When Lu2BaSe4 (Cmcm, #63) is calculated with r²SCAN, the net magnetization is 0.0 μB per atom.
When CaCu5-type Cu5Sr is calculated with r²SCAN, the ρ_calc is 7.16 g/cm^3, the energy relative to competing phases is 0 meV per atom, the E_coh per atom is 3.59 eV/atom and the Fermi-level density of states is 0.47 per eV per atom.
We ran r²SCAN on a (10-1)-oriented surface of Y2SiO5 (P21/c, #14) and found that its surface energy per unit area is 0.9 J/m2.
We ran r2SCAN+D4 on the (10-1) surface of (H3O)UO2(HSeO3)(SeO4) (P21/c) (remark: perhaps lowered by a distortion) and found that its surface energy per unit area is 0.3 J/m2.
We ran HSE on SnBaO2 (P21/c, #14) and found that its computed bandgap is 2.2 eV.
When ZrScMgN3 (P3112, #151) is calculated with HSE, the computed bandgap is 1.6 eV.
We ran r²SCAN on Ac6AsS5 (P4/mmm, #123) and found that its rigidity modulus is 38 GPa and its Young's modulus E is 98 GPa.
When Fe6Ba4O12Te (I-43m, #217) is calculated with r2SCAN+U+rVV10, the largest atom-resolved magnetic moment is 3.66 μB, the saturation magnetisation μ_0M_s is 0.00 T and the E(lowest non-FM order) − E(FM) is -346 meV per magnetic atom.
When YLaSe2F2 (R-3m, #166) is calculated with r2SCAN+rVV10, the compression modulus is 67 GPa.
When NbPSe (Immm) is calculated with r2SCAN+rVV10, the ρ_calc is 6.43 g/cm^3, the energy relative to competing phases is 42 meV per atom, the E_coh per atom is 5.19 eV/atom and the Fermi-level density of states is 0.36 per eV per atom.
We ran r²SCAN on a (100)-oriented surface of ReMo4Nb7O32 (P1, #1) (remark: may be polar) and found that its surface energy per unit area is 0.7 J/m2.
When a (101)-oriented surface of Zr2KN3 (I4/mmm, #139) is calculated with r²SCAN, the IP is 3.1 eV.
We ran r2SCAN+rVV10 on HfYRb2O3N (Cmce, #64) and found that its ρ_calc is 6.46 g/cm^3, its energy relative to competing phases is 53 meV per atom and its E_coh per atom is 5.80 eV/atom.
We ran r2SCAN+rVV10 on AlIn3Cs4Si2P8 (I222, #23) and found that its ΔH_f is -0.5 eV/atom.
We ran r2SCANh on Ir4HgBa3K8O16 (C2, #5) and found that its computed bandgap is 1.2 eV.
We ran r2SCAN+rVV10 on Bi2Sr3BaO (I4mm, #107) and found that its compression modulus is 38 GPa.
We ran r²SCAN on V11Hf9Si10 (Pmm2, #25) and found that its ρ_calc is 8.70 g/cm^3, its energy relative to competing phases is 18 meV per atom, its E_coh per atom is 5.92 eV/atom and its Fermi-level density of states is 0.45 per eV per atom.
We ran GGA-PBEsol on Ti4Ge3 (I-43d, #220) and found that its atomic volume is 16 A^3/atom.
We ran HSEsol on V2O5 (P4/n, #85) and found that its net magnetization is 0.0 μB per atom.
We ran r²SCAN on a (120)-oriented surface of Sc2O3 (Pna21, #33) and found that its IP is 6.2 eV.
We ran r²SCAN on Mg2Sc2La3SrGe4H3 (P4/nmm, #129) and found that its Wulff-shape surface energy Σγ_hkl A_hkl/ΣA_hkl is 0.72 J/m2, its Wulff area fraction of the main facet family is 59 %, its flatness of the Wulff polyhedron is 2.88, its elongation of the Wulff polyhedron is 1, its Wulff shape sphericity Ψ is 0.75 and its E_form (5 nm NP) is -0.630 eV/atom.
We ran r²SCAN on Ir2Ta (Cmmm, #65) and found that its rigidity modulus is 150 GPa and its Young's modulus E is 390 GPa.
We ran r²SCAN on AlRu3 (P63/mmc, #194) and found that its net magnetization is 0.5 μB per atom.
We ran r2SCAN+rVV10 on CsSbSe3 (P21, #4) and found that its net magnetization is 0.0 μB per atom.